Computed values

Within vdW-DF3-opt1, a neutral missing Y atom (v_Y) in LaYBi [P4/nmm, No. 129] (24-atom cell, chemical potentials of the pure elements) (remark: doubtful: it includes the strain energy of another functional's geometry) is found to have a formation enthalpy of 1.00 eV.
A neutral missing Mo atom (v_Mo) in Zr2MoCu [Fm-3m, No. 225] (32-atom cell, chemical potentials of the pure elements) was studied in HSE06 hybrid DFT (remark: doubtful: it includes the strain energy of another functional's geometry), where its formation enthalpy equals 0.76 eV.
Within SevenNet-0 (machine-learned potential), a neutral missing O atom (v_O) in La4Cu2O [I4/mmm, No. 139] (35-atom cell, chemical potentials of the pure elements) (remark: doubtful: it relaxed to a cell whose proportions differ from the given one's by over 8%) is found to have a formation enthalpy of 6.12 eV.
A neutral missing Al atom (v_Al) (next to 9 Al and 2 Ru) in RuRhAl12 [Amm2, No. 38] (28-atom cell, chemical potentials of the pure elements) was studied in DFT (PBEsol), where its formation enthalpy equals 1.03 eV.
Within HSE06 hybrid DFT, a neutral missing Rb atom (v_Rb) in Rb2TaSCl5 [I4mm, No. 107] (36-atom cell, chemical potentials of the pure elements) (remark: doubtful: it includes the strain energy of another functional's geometry) is found to have a formation enthalpy of 5.48 eV.
Within DFT (PBEsol), a neutral missing Co atom (v_Co) in RuIr3Co3 [P63/m, No. 176] (28-atom cell, chemical potentials of the pure elements) is found to have a formation enthalpy of 1.86 eV.
Within r2SCAN+SOC, a neutral Ti-on-Nb antisite in HfTi2NbN4 [P4mm] (32-atom cell, from the pure elements) is found to have a formation enthalpy of -1.65 eV.
Within HSE06 hybrid DFT, a neutral Zr-on-Hf antisite defect (Zr_Hf) (next to 1 C and 5 N) in HfZrCN [P4mm, No. 99] (48-atom cell, chemical potentials of the pure elements) (remark: doubtful: it includes the strain energy of another functional's geometry) is found to have a formation enthalpy of -0.13 eV.